Relaxed structures from a DFT study of Au at the coincidence interface of Mo(110) with Ru(0001)

They can include metastable forms and reference structures, such as a clean host or a free molecule. Learned potentials proposed many of the starting structures, and made any amorphous part.

A periodic cell (AuMo89Ru64), relaxed in r2SCAN with the first 31 atoms held:
154
Lattice="-5.4571 -7.7175 0 11.8238 -2.5725 0 -0.0549 -0.0776 21.9907" pbc="T T T"
Ru -0.762 -8.306 18.39
Ru -5.352 -7.652 18.4
Ru 6.519 -7.525 18.443
Ru 1.784 -7.045 18.424
Ru 4.373 -6.079 18.427
Ru -0.421 -5.485 18.424
Ru 6.842 -4.699 18.4
Ru 9.372 -3.754 18.443
Ru 4.514 -3.25 18.439
Ru -0.374 -2.723 18.427
Ru 2.247 -1.646 18.439
Ru 4.053 -8.742 18.524
Ru -2.884 -6.584 18.488
Ru 9.046 -6.485 18.524
Ru 7.026 -2.016 18.488
Ru 2.083 -4.283 18.559
Mo -3.232 -7.916 20.695
Mo 2.267 -7.928 20.73
Mo 4.991 -7.882 20.741
Mo 7.729 -7.918 20.704
Mo -0.415 -7.815 20.73
Mo 1.317 -5.367 20.724
Mo 6.768 -5.431 20.709
Mo -1.415 -5.324 20.73
Mo 4.039 -5.251 20.724
Mo 9.545 -5.314 20.741
Mo 0.518 -2.761 20.724
Mo 5.887 -2.788 20.695
Mo 11.262 -2.821 20.709
Mo 3.181 -2.73 20.727
Mo 8.598 -2.744 20.704
Mo 1.396 -9.114 0.946
Mo 6.845 -9.12 0.948
Mo -2.247 -6.54 0.945
Mo 5.037 -3.965 0.949
Mo 7.752 -3.975 0.948
Mo 1.397 -1.387 0.948
Mo 4.132 -1.387 0.948
Mo 4.118 -9.12 0.955
Mo 0.49 -6.533 0.977
Mo 3.211 -6.533 0.962
Mo 5.938 -6.546 0.962
Mo 8.664 -6.546 0.955
Mo -0.417 -3.967 0.96
Mo 2.307 -3.961 0.968
Mo 10.485 -3.972 0.961
Mo -3.15 -7.824 3.173
Mo -0.421 -7.82 3.174
Mo 2.305 -7.824 3.178
Mo 5.028 -7.823 3.182
Mo 7.759 -7.828 3.172
Mo 1.399 -5.25 3.183
Mo 6.848 -5.254 3.17
Mo 9.578 -5.251 3.176
Mo -1.334 -5.248 3.179
Mo 4.125 -5.248 3.179
Mo 0.487 -2.676 3.18
Mo 3.218 -2.674 3.174
Mo 5.941 -2.678 3.182
Mo 8.666 -2.68 3.173
Mo 11.395 -2.682 3.169
Mo 1.395 -9.106 5.403
Mo 4.119 -9.104 5.396
Mo 6.852 -9.11 5.401
Mo -2.247 -6.541 5.386
Mo 0.491 -6.532 5.407
Mo 3.206 -6.522 5.422
Mo 5.939 -6.535 5.4
Mo 8.669 -6.532 5.395
Mo -0.42 -3.957 5.395
Mo 2.311 -3.96 5.414
Mo 5.032 -3.962 5.401
Mo 7.763 -3.965 5.409
Mo 10.482 -3.96 5.401
Mo 1.403 -1.379 5.384
Mo 4.127 -1.386 5.414
Mo -3.152 -7.82 7.64
Mo -0.421 -7.813 7.616
Mo 2.308 -7.813 7.633
Mo 5.032 -7.823 7.613
Mo 7.761 -7.826 7.614
Mo -1.351 -5.275 7.587
Mo 6.846 -5.253 7.615
Mo 9.591 -5.262 7.626
Mo 4.129 -5.245 7.639
Mo 3.223 -2.666 7.643
Mo 5.938 -2.669 7.639
Mo 8.662 -2.669 7.62
Mo 11.387 -2.674 7.62
Mo 0.508 -2.608 7.573
Mo 1.373 -5.212 7.66
Mo 6.861 -9.133 9.831
Mo 8.632 -6.502 9.834
Mo 7.737 -3.975 9.83
Au -0.342 -3.936 9.757
Mo 4.17 -1.286 9.85
Mo 1.421 -9.169 9.872
Mo 4.131 -9.053 9.855
Mo 0.479 -6.624 9.852
Mo 5.968 -6.632 9.857
Mo -2.282 -6.498 9.86
Mo 3.213 -6.467 9.862
Mo 2.396 -3.975 9.917
Mo 5.038 -3.977 9.877
Mo 10.34 -3.912 9.875
Mo 1.37 -1.435 9.873
Ru 8.091 -7.762 12.025
Ru 8.642 -2.37 12.026
Ru 5.671 -8.876 12.142
Ru -3.884 -7.842 12.107
Ru -1.292 -6.825 12.147
Ru 1.171 -5.643 12.08
Ru 3.653 -4.592 12.147
Ru 6.175 -3.378 12.114
Ru 1.253 -2.914 12.125
Ru 0.81 -8.318 12.155
Ru 3.371 -7.363 12.16
Ru 5.855 -6.011 12.198
Ru 8.404 -5.022 12.152
Ru -1.229 -4.077 12.225
Ru 3.755 -1.938 12.151
Ru -0.81 -1.307 12.208
Ru -0.738 -8.277 14.236
Ru 6.565 -7.551 14.246
Ru 1.798 -7.079 14.237
Ru -2.939 -6.598 14.237
Ru -0.449 -5.491 14.23
Ru 7.052 -2.076 14.247
Ru 2.213 -1.64 14.238
Ru 6.379 -10.269 14.254
Ru 4.07 -8.75 14.281
Ru 9.043 -6.483 14.268
Ru 4.294 -6.013 14.263
Ru 6.843 -4.806 14.257
Ru 2.052 -4.342 14.269
Ru 9.336 -3.72 14.253
Ru 4.549 -3.279 14.257
Ru -0.27 -2.778 14.271
Ru 5.648 -8.842 16.342
Ru 0.87 -8.366 16.329
Ru -3.83 -7.89 16.302
Ru 8.142 -7.759 16.316
Ru -1.362 -6.787 16.324
Ru 5.917 -6.094 16.341
Ru 1.143 -5.617 16.299
Ru 8.423 -5.02 16.342
Ru 3.628 -4.565 16.338
Ru 6.12 -3.344 16.304
Ru 1.31 -2.924 16.337
Ru 8.616 -2.303 16.325
Ru 3.804 -1.847 16.31
Ru -0.901 -1.273 16.338
Ru 3.369 -7.294 16.351
Ru -1.181 -4.079 16.355

A periodic cell (AuMo89Ru64), relaxed in r2SCAN with the first 31 atoms held:
154
Lattice="-5.4571 -7.7175 0 11.8238 -2.5725 0 -0.0549 -0.0776 21.9907" pbc="T T T"
Ru -0.762 -8.306 18.39
Ru -5.352 -7.652 18.4
Ru 6.519 -7.525 18.443
Ru 1.784 -7.045 18.424
Ru 4.373 -6.079 18.427
Ru -0.421 -5.485 18.424
Ru 6.842 -4.699 18.4
Ru 9.372 -3.754 18.443
Ru 4.514 -3.25 18.439
Ru -0.374 -2.723 18.427
Ru 2.247 -1.646 18.439
Ru 4.053 -8.742 18.524
Ru -2.884 -6.584 18.488
Ru 9.046 -6.485 18.524
Ru 7.026 -2.016 18.488
Ru 2.083 -4.283 18.559
Mo -3.232 -7.916 20.695
Mo 2.267 -7.928 20.73
Mo 4.991 -7.882 20.741
Mo 7.729 -7.918 20.704
Mo -0.415 -7.815 20.73
Mo 1.317 -5.367 20.724
Mo 6.768 -5.431 20.709
Mo -1.415 -5.324 20.73
Mo 4.039 -5.251 20.724
Mo 9.545 -5.314 20.741
Mo 0.518 -2.761 20.724
Mo 5.887 -2.788 20.695
Mo 11.262 -2.821 20.709
Mo 3.181 -2.73 20.727
Mo 8.598 -2.744 20.704
Mo 1.401 -9.107 0.947
Mo 6.854 -9.116 0.95
Mo -2.242 -6.531 0.947
Mo 7.757 -3.966 0.949
Mo 4.136 -1.378 0.949
Mo 4.126 -9.113 0.955
Mo 0.498 -6.526 0.978
Mo 3.215 -6.526 0.962
Mo 5.948 -6.54 0.963
Mo 8.671 -6.537 0.954
Mo -0.408 -3.962 0.961
Mo 2.314 -3.952 0.967
Mo 5.043 -3.958 0.951
Mo 10.49 -3.966 0.962
Mo 1.402 -1.381 0.952
Mo -3.137 -7.813 3.181
Mo -0.413 -7.805 3.177
Mo 2.317 -7.81 3.179
Mo 5.04 -7.809 3.178
Mo 7.773 -7.815 3.181
Mo -1.323 -5.235 3.177
Mo 1.41 -5.235 3.187
Mo 4.137 -5.234 3.178
Mo 6.861 -5.24 3.171
Mo 9.595 -5.238 3.174
Mo 0.502 -2.662 3.178
Mo 3.229 -2.66 3.179
Mo 5.95 -2.662 3.182
Mo 8.679 -2.667 3.173
Mo 11.411 -2.666 3.175
Mo 1.409 -9.084 5.398
Mo 4.141 -9.083 5.397
Mo 6.87 -9.089 5.394
Mo -2.224 -6.519 5.411
Mo 0.503 -6.511 5.405
Mo 3.238 -6.512 5.418
Mo 5.956 -6.512 5.404
Mo 8.695 -6.51 5.39
Mo 10.501 -3.952 5.389
Mo -0.401 -3.939 5.411
Mo 2.327 -3.937 5.41
Mo 5.051 -3.94 5.405
Mo 7.775 -3.94 5.401
Mo 1.417 -1.369 5.41
Mo 4.136 -1.36 5.427
Mo -0.393 -7.791 7.613
Mo 2.328 -7.785 7.624
Mo 5.073 -7.801 7.627
Mo 7.811 -7.75 7.579
Mo -1.303 -5.208 7.634
Mo 1.42 -5.207 7.635
Mo 4.147 -5.213 7.633
Mo 6.879 -5.217 7.624
Mo 9.611 -5.211 7.62
Mo 11.399 -2.676 7.584
Mo 0.517 -2.644 7.639
Mo 3.246 -2.641 7.644
Mo 5.969 -2.648 7.641
Mo 8.682 -2.637 7.611
Mo -3.153 -7.772 7.668
Au 6.916 -9.14 9.814
Mo 0.501 -6.542 9.839
Mo 5.978 -6.536 9.82
Mo 7.806 -3.93 9.833
Mo 10.462 -3.868 9.836
Mo 4.198 -1.261 9.848
Mo 1.438 -9.126 9.876
Mo 4.093 -9.011 9.851
Mo -2.174 -6.481 9.863
Mo 8.742 -6.47 9.86
Mo 3.266 -6.446 9.86
Mo 2.337 -3.961 9.895
Mo -0.349 -3.869 9.874
Mo 5.046 -3.948 9.887
Mo 1.452 -1.467 9.912
Ru 8.633 -2.368 12.031
Ru -3.887 -7.876 12.129
Ru 8.1 -7.763 12.063
Ru 1.151 -5.595 12.053
Ru 3.634 -4.597 12.144
Ru 6.176 -3.372 12.1
Ru 3.736 -1.936 12.143
Ru 5.622 -8.887 12.167
Ru 0.802 -8.33 12.159
Ru 3.363 -7.361 12.166
Ru -1.306 -6.837 12.153
Ru 5.834 -6.041 12.171
Ru 8.361 -5.014 12.155
Ru -1.247 -4.119 12.157
Ru 1.272 -2.937 12.151
Ru -0.829 -1.352 12.204
Ru 6.372 -10.279 14.245
Ru -0.74 -8.283 14.241
Ru 6.547 -7.562 14.24
Ru 1.787 -7.079 14.235
Ru -2.945 -6.603 14.246
Ru -0.451 -5.497 14.238
Ru 6.82 -4.814 14.249
Ru 9.324 -3.736 14.243
Ru 7.042 -2.077 14.245
Ru 2.208 -1.632 14.246
Ru 4.067 -8.75 14.269
Ru 9.033 -6.485 14.265
Ru 4.285 -6.007 14.265
Ru 2.047 -4.343 14.277
Ru 4.542 -3.283 14.251
Ru -0.279 -2.797 14.267
Ru 5.645 -8.85 16.34
Ru 0.869 -8.369 16.334
Ru -3.838 -7.889 16.304
Ru 8.135 -7.759 16.316
Ru 3.365 -7.297 16.349
Ru -1.364 -6.792 16.328
Ru 5.908 -6.1 16.334
Ru 1.142 -5.617 16.301
Ru 8.417 -5.026 16.34
Ru 3.623 -4.565 16.344
Ru -1.191 -4.082 16.35
Ru 10.915 -3.853 16.334
Ru 6.116 -3.346 16.303
Ru 1.303 -2.927 16.342
Ru 8.613 -2.307 16.317
Ru 3.803 -1.849 16.307

A slab (AuMo89Ru64), relaxed in r2SCAN with the first 31 atoms held:
154
Lattice="-5.4571 -7.7175 0 11.8238 -2.5725 0 0 0 32.57" pbc="T T F"
Ru -0.761 -8.306 12.695
Ru -5.352 -7.652 12.705
Ru 6.519 -7.525 12.748
Ru 1.785 -7.045 12.729
Ru 4.373 -6.079 12.733
Ru -0.421 -5.485 12.729
Ru 6.843 -4.699 12.705
Ru 9.372 -3.754 12.748
Ru 4.515 -3.25 12.744
Ru -0.373 -2.723 12.733
Ru 2.247 -1.647 12.744
Ru 4.053 -8.742 12.829
Ru -2.884 -6.584 12.793
Ru 9.047 -6.485 12.829
Ru 7.027 -2.016 12.793
Ru 2.083 -4.283 12.865
Mo -3.232 -7.916 15
Mo 2.268 -7.928 15.035
Mo 4.991 -7.882 15.046
Mo 7.729 -7.918 15.009
Mo -0.414 -7.815 15.035
Mo 1.317 -5.367 15.029
Mo 6.769 -5.432 15.014
Mo -1.415 -5.324 15.035
Mo 4.04 -5.251 15.029
Mo 9.545 -5.314 15.046
Mo 0.519 -2.761 15.029
Mo 5.887 -2.788 15
Mo 11.263 -2.821 15.014
Mo 3.182 -2.73 15.032
Mo 8.598 -2.745 15.009
Ru 5.663 -8.872 6.511
Ru 0.883 -8.382 6.51
Ru -3.888 -7.896 6.504
Ru 8.158 -7.739 6.501
Ru 3.388 -7.262 6.511
Ru -1.378 -6.782 6.51
Ru 5.892 -6.131 6.517
Ru 1.119 -5.647 6.506
Ru 8.392 -5.009 6.512
Ru 3.621 -4.539 6.501
Ru -1.158 -4.05 6.51
Ru 10.896 -3.88 6.517
Ru 6.125 -3.402 6.503
Ru 1.332 -2.921 6.5
Ru 8.626 -2.281 6.502
Ru 3.841 -1.798 6.501
Ru 4.069 -8.708 8.544
Ru -0.704 -8.227 8.518
Ru 6.581 -7.569 8.536
Ru 1.802 -7.082 8.524
Ru -2.963 -6.595 8.53
Ru 4.302 -5.974 8.529
Ru -0.46 -5.482 8.524
Ru 6.815 -4.826 8.519
Ru 2.04 -4.348 8.531
Ru -2.748 -3.888 8.544
Ru 9.312 -3.711 8.536
Ru 4.531 -3.246 8.519
Ru -0.248 -2.756 8.529
Ru 7.045 -2.096 8.53
Ru 2.246 -1.632 8.518
Ru -0.004 -0.004 8.519
Ru 5.651 -8.851 10.637
Ru 0.877 -8.367 10.634
Ru -3.838 -7.896 10.604
Ru 8.15 -7.75 10.628
Ru 3.374 -7.273 10.642
Ru -1.365 -6.782 10.634
Ru 5.911 -6.1 10.632
Ru 1.142 -5.616 10.608
Ru 8.411 -5.015 10.637
Ru 3.626 -4.551 10.639
Ru -1.166 -4.063 10.642
Ru 6.111 -3.355 10.604
Ru 1.317 -2.92 10.638
Ru 8.619 -2.291 10.629
Ru 3.819 -1.828 10.597
Ru -0.905 -1.281 10.632
Mo 6.792 -9.202 17.247
Mo -2.3 -6.623 17.24
Mo 7.701 -4.058 17.246
Mo 4.983 -4.046 17.249
Mo 1.339 -1.468 17.249
Mo 4.074 -1.465 17.247
Mo 6.799 -1.479 17.243
Mo 4.068 -9.201 17.254
Mo 0.432 -6.616 17.277
Mo 3.157 -6.616 17.259
Mo 5.884 -6.624 17.253
Mo 8.609 -6.627 17.256
Mo 10.43 -4.052 17.259
Mo -0.475 -4.047 17.26
Mo 2.251 -4.043 17.261
Mo -3.213 -7.905 19.477
Mo -0.478 -7.905 19.467
Mo 2.252 -7.912 19.471
Mo 4.98 -7.909 19.477
Mo 7.705 -7.912 19.462
Mo -1.398 -5.332 19.476
Mo 1.339 -5.335 19.477
Mo 4.068 -5.332 19.47
Mo 6.797 -5.343 19.471
Mo 9.526 -5.333 19.483
Mo 0.432 -2.761 19.473
Mo 3.16 -2.759 19.47
Mo 5.888 -2.763 19.471
Mo 8.611 -2.765 19.471
Mo 11.339 -2.769 19.477
Mo 4.066 -9.194 21.703
Mo 6.797 -9.193 21.713
Mo -2.303 -6.622 21.701
Mo 0.429 -6.622 21.692
Mo 3.159 -6.622 21.696
Mo 5.89 -6.624 21.701
Mo 8.611 -6.622 21.713
Mo 4.982 -4.051 21.69
Mo 10.434 -4.05 21.701
Mo -0.477 -4.05 21.706
Mo 2.244 -4.046 21.709
Mo 7.708 -4.046 21.706
Mo 1.337 -1.477 21.704
Mo 4.065 -1.476 21.695
Mo 6.799 -1.48 21.706
Mo -0.484 -7.906 23.935
Mo 2.239 -7.902 23.927
Mo 9.519 -5.354 23.926
Mo 1.349 -5.34 23.928
Mo 4.071 -5.339 23.936
Mo 3.17 -2.771 23.925
Mo 5.876 -2.755 23.928
Mo 11.35 -2.744 23.927
Mo -3.199 -7.919 23.955
Mo 4.964 -7.904 23.951
Mo 7.706 -7.908 23.965
Mo -1.377 -5.342 23.951
Mo 6.786 -5.324 23.956
Mo 8.636 -2.779 23.959
Mo 0.408 -2.748 23.962
Mo 6.775 -9.208 26.061
Mo 4.004 -9.108 26.052
Mo -2.303 -6.622 26.055
Mo 0.422 -6.634 26.079
Mo 3.165 -6.609 26.076
Mo 5.891 -6.621 26.056
Mo 8.636 -6.608 26.062
Mo -0.415 -4.136 26.052
Mo 4.957 -4.057 26.08
Mo 2.244 -4.047 26.068
Mo 7.6 -4.009 26.053
Mo 1.447 -1.519 26.053
Mo 4.088 -1.469 26.079
Mo 6.798 -1.482 26.066
Au 10.434 -4.05 26.331

A slab (AuMo90Ru64), relaxed in r2SCAN with the first 31 atoms held:
155
Lattice="-5.4571 -7.7175 0 11.8238 -2.5725 0 0 0 32.57" pbc="T T F"
Ru -0.761 -8.306 12.695
Ru -5.352 -7.652 12.705
Ru 6.519 -7.525 12.748
Ru 1.785 -7.045 12.729
Ru 4.373 -6.079 12.733
Ru -0.421 -5.485 12.729
Ru 6.843 -4.699 12.705
Ru 9.372 -3.754 12.748
Ru 4.515 -3.25 12.744
Ru -0.373 -2.723 12.733
Ru 2.247 -1.647 12.744
Ru 4.053 -8.742 12.829
Ru -2.884 -6.584 12.793
Ru 9.047 -6.485 12.829
Ru 7.027 -2.016 12.793
Ru 2.083 -4.283 12.865
Mo -3.232 -7.916 15
Mo 2.268 -7.928 15.035
Mo 4.991 -7.882 15.046
Mo 7.729 -7.918 15.009
Mo -0.414 -7.815 15.035
Mo 1.317 -5.367 15.029
Mo 6.769 -5.432 15.014
Mo -1.415 -5.324 15.035
Mo 4.04 -5.251 15.029
Mo 9.545 -5.314 15.046
Mo 0.519 -2.761 15.029
Mo 5.887 -2.788 15
Mo 11.263 -2.821 15.014
Mo 3.182 -2.73 15.032
Mo 8.598 -2.745 15.009
Ru 5.663 -8.872 6.511
Ru 0.883 -8.382 6.51
Ru -3.888 -7.896 6.504
Ru 8.158 -7.74 6.501
Ru 3.388 -7.262 6.51
Ru -1.378 -6.782 6.51
Ru 5.892 -6.131 6.517
Ru 1.119 -5.647 6.506
Ru 8.392 -5.009 6.512
Ru 3.622 -4.539 6.501
Ru -1.158 -4.049 6.51
Ru 10.896 -3.88 6.517
Ru 6.125 -3.402 6.503
Ru 1.332 -2.921 6.5
Ru 8.626 -2.281 6.501
Ru 3.842 -1.798 6.5
Ru 4.069 -8.707 8.544
Ru -0.704 -8.227 8.518
Ru 6.582 -7.569 8.536
Ru 1.802 -7.082 8.524
Ru -2.963 -6.594 8.53
Ru 4.302 -5.974 8.529
Ru -0.46 -5.483 8.524
Ru 6.815 -4.826 8.519
Ru 2.04 -4.348 8.531
Ru -2.748 -3.888 8.544
Ru 9.312 -3.711 8.536
Ru 4.531 -3.246 8.519
Ru -0.248 -2.756 8.529
Ru 7.045 -2.096 8.53
Ru 2.247 -1.632 8.518
Ru -0.004 -0.004 8.519
Ru 5.652 -8.851 10.637
Ru 0.877 -8.367 10.634
Ru -3.838 -7.895 10.604
Ru 8.15 -7.75 10.628
Ru 3.374 -7.274 10.642
Ru -1.364 -6.781 10.634
Ru 5.911 -6.1 10.632
Ru 1.142 -5.616 10.608
Ru 8.412 -5.015 10.637
Ru 3.626 -4.55 10.639
Ru -1.166 -4.063 10.642
Ru 6.111 -3.355 10.604
Ru 1.317 -2.92 10.639
Ru 8.619 -2.291 10.628
Ru 3.819 -1.828 10.597
Ru -0.905 -1.281 10.632
Mo 6.792 -9.203 17.246
Mo -2.303 -6.62 17.242
Mo 7.699 -4.056 17.246
Mo 4.982 -4.046 17.247
Mo 1.341 -1.47 17.248
Mo 4.075 -1.465 17.246
Mo 6.798 -1.479 17.243
Mo 4.066 -9.2 17.253
Mo 0.434 -6.616 17.274
Mo 3.156 -6.614 17.258
Mo 5.886 -6.626 17.257
Mo 8.61 -6.625 17.254
Mo 10.431 -4.052 17.256
Mo -0.472 -4.047 17.258
Mo 2.253 -4.042 17.262
Mo -3.209 -7.909 19.475
Mo -0.479 -7.906 19.466
Mo 2.252 -7.911 19.473
Mo 4.978 -7.907 19.474
Mo 7.704 -7.911 19.47
Mo -1.394 -5.333 19.472
Mo 1.34 -5.334 19.478
Mo 4.069 -5.33 19.472
Mo 6.793 -5.338 19.47
Mo 9.524 -5.333 19.474
Mo 0.433 -2.76 19.474
Mo 3.161 -2.759 19.473
Mo 5.886 -2.763 19.476
Mo 8.612 -2.765 19.47
Mo 11.341 -2.766 19.469
Mo 4.07 -9.195 21.703
Mo 6.795 -9.194 21.703
Mo -2.301 -6.622 21.697
Mo 0.43 -6.621 21.699
Mo 3.161 -6.622 21.703
Mo 5.885 -6.62 21.701
Mo 8.613 -6.62 21.702
Mo -0.482 -4.046 21.701
Mo 2.252 -4.047 21.706
Mo 4.976 -4.047 21.705
Mo 7.706 -4.047 21.704
Mo 10.434 -4.05 21.701
Mo 1.34 -1.475 21.704
Mo 4.066 -1.478 21.708
Mo 6.795 -1.479 21.698
Mo -3.211 -7.904 23.947
Mo -0.476 -7.894 23.92
Mo 2.253 -7.91 23.94
Mo 4.98 -7.911 23.944
Mo 7.702 -7.905 23.943
Mo -1.395 -5.331 23.936
Mo 1.328 -5.343 23.92
Mo 6.789 -5.33 23.943
Mo 9.522 -5.333 23.946
Mo 0.427 -2.761 23.948
Mo 8.617 -2.765 23.943
Mo 4.068 -5.338 23.953
Mo 3.157 -2.762 23.964
Mo 5.889 -2.761 23.953
Mo 11.352 -2.767 23.95
Mo 0.427 -6.62 26.041
Mo 1.342 -9.19 26.062
Mo 4.076 -9.201 26.071
Mo 6.799 -9.201 26.075
Mo -2.296 -6.62 26.068
Mo 3.156 -6.625 26.061
Mo 5.881 -6.61 26.078
Mo 8.604 -6.608 26.067
Mo -0.48 -4.052 26.069
Mo 2.202 -4.081 26.074
Mo 5.004 -4.072 26.119
Mo 10.441 -4.05 26.076
Mo 7.696 -4.046 26.079
Mo 1.328 -1.466 26.11
Mo 4.076 -1.418 26.072
Au 3.416 -2.942 28.186

A slab (AuMo90Ru64), relaxed in r2SCAN with the first 31 atoms held:
155
Lattice="-5.4571 -7.7175 0 11.8238 -2.5725 0 0 0 32.57" pbc="T T F"
Ru -0.761 -8.306 12.695
Ru -5.352 -7.652 12.705
Ru 6.519 -7.525 12.748
Ru 1.785 -7.045 12.729
Ru 4.373 -6.079 12.733
Ru -0.421 -5.485 12.729
Ru 6.843 -4.699 12.705
Ru 9.372 -3.754 12.748
Ru 4.515 -3.25 12.744
Ru -0.373 -2.723 12.733
Ru 2.247 -1.647 12.744
Ru 4.053 -8.742 12.829
Ru -2.884 -6.584 12.793
Ru 9.047 -6.485 12.829
Ru 7.027 -2.016 12.793
Ru 2.083 -4.283 12.865
Mo -3.232 -7.916 15
Mo 2.268 -7.928 15.035
Mo 4.991 -7.882 15.046
Mo 7.729 -7.918 15.009
Mo -0.414 -7.815 15.035
Mo 1.317 -5.367 15.029
Mo 6.769 -5.432 15.014
Mo -1.415 -5.324 15.035
Mo 4.04 -5.251 15.029
Mo 9.545 -5.314 15.046
Mo 0.519 -2.761 15.029
Mo 5.887 -2.788 15
Mo 11.263 -2.821 15.014
Mo 3.182 -2.73 15.032
Mo 8.598 -2.745 15.009
Au -0.692 -8.21 4.351
Ru 5.665 -8.87 6.507
Ru 0.903 -8.388 6.511
Ru -3.907 -7.895 6.5
Ru 8.151 -7.739 6.503
Ru 3.39 -7.261 6.511
Ru -1.39 -6.766 6.512
Ru 5.891 -6.136 6.516
Ru 1.126 -5.639 6.503
Ru 8.395 -5.009 6.51
Ru 3.623 -4.542 6.501
Ru -1.157 -4.046 6.51
Ru 10.892 -3.883 6.515
Ru 6.132 -3.419 6.498
Ru 1.328 -2.921 6.5
Ru 8.63 -2.286 6.502
Ru 3.83 -1.815 6.502
Ru 4.072 -8.708 8.544
Ru -0.705 -8.229 8.523
Ru 6.582 -7.568 8.536
Ru 1.81 -7.081 8.525
Ru -2.974 -6.591 8.531
Ru 4.302 -5.976 8.53
Ru -0.462 -5.474 8.525
Ru 6.814 -4.825 8.514
Ru 2.036 -4.353 8.525
Ru -2.749 -3.886 8.543
Ru 9.313 -3.71 8.536
Ru 4.532 -3.258 8.52
Ru -0.25 -2.757 8.529
Ru 7.052 -2.105 8.531
Ru 2.235 -1.635 8.519
Ru -0.003 -0.004 8.515
Ru 5.652 -8.853 10.639
Ru 0.88 -8.368 10.628
Ru -3.838 -7.896 10.606
Ru 8.15 -7.75 10.629
Ru 3.373 -7.275 10.642
Ru -1.366 -6.779 10.628
Ru 5.912 -6.098 10.634
Ru 1.14 -5.619 10.609
Ru 8.409 -5.015 10.638
Ru 3.624 -4.549 10.637
Ru -1.167 -4.064 10.641
Ru 6.11 -3.354 10.605
Ru 1.319 -2.921 10.637
Ru 8.619 -2.29 10.629
Ru 3.817 -1.831 10.591
Ru -0.903 -1.279 10.634
Mo 6.792 -9.204 17.246
Mo -2.303 -6.62 17.243
Mo 7.699 -4.057 17.245
Mo 4.982 -4.046 17.247
Mo 1.341 -1.47 17.248
Mo 4.075 -1.466 17.246
Mo 6.798 -1.479 17.244
Mo 4.066 -9.2 17.253
Mo 0.434 -6.617 17.274
Mo 3.156 -6.614 17.258
Mo 5.886 -6.627 17.256
Mo 8.61 -6.626 17.254
Mo 10.431 -4.053 17.256
Mo -0.472 -4.048 17.258
Mo 2.252 -4.043 17.261
Mo -3.209 -7.908 19.474
Mo -0.479 -7.905 19.468
Mo 2.252 -7.911 19.474
Mo 4.977 -7.908 19.474
Mo 7.705 -7.912 19.471
Mo -1.394 -5.333 19.473
Mo 1.339 -5.336 19.479
Mo 4.069 -5.333 19.471
Mo 6.794 -5.34 19.468
Mo 9.525 -5.335 19.474
Mo 0.432 -2.761 19.472
Mo 3.162 -2.759 19.472
Mo 5.887 -2.763 19.474
Mo 8.612 -2.765 19.47
Mo 11.341 -2.766 19.468
Mo 1.337 -9.195 21.7
Mo 4.069 -9.195 21.702
Mo 6.796 -9.194 21.703
Mo -2.298 -6.624 21.7
Mo 0.43 -6.622 21.702
Mo 3.158 -6.622 21.706
Mo 5.886 -6.622 21.701
Mo 8.614 -6.621 21.703
Mo 10.435 -4.05 21.701
Mo -0.48 -4.049 21.705
Mo 2.249 -4.049 21.703
Mo 4.98 -4.05 21.701
Mo 7.707 -4.049 21.703
Mo 1.338 -1.474 21.701
Mo 4.068 -1.477 21.705
Mo -3.208 -7.907 23.945
Mo -0.48 -7.909 23.945
Mo 2.249 -7.908 23.945
Mo 4.977 -7.91 23.946
Mo 7.706 -7.908 23.943
Mo -1.39 -5.336 23.945
Mo 1.34 -5.334 23.946
Mo 4.068 -5.336 23.946
Mo 6.797 -5.335 23.946
Mo 9.524 -5.336 23.945
Mo 0.43 -2.764 23.946
Mo 3.158 -2.763 23.943
Mo 5.888 -2.763 23.946
Mo 8.615 -2.763 23.944
Mo 11.344 -2.762 23.946
Mo 1.34 -9.194 26.067
Mo 4.069 -9.193 26.069
Mo 6.796 -9.194 26.068
Mo -2.299 -6.622 26.067
Mo 0.43 -6.622 26.069
Mo 3.158 -6.622 26.066
Mo 5.888 -6.622 26.068
Mo 8.616 -6.621 26.069
Mo 2.247 -4.051 26.07
Mo -0.48 -4.049 26.067
Mo 4.976 -4.049 26.067
Mo 7.707 -4.05 26.068
Mo 10.434 -4.048 26.068
Mo 1.341 -1.478 26.067
Mo 4.068 -1.476 26.067
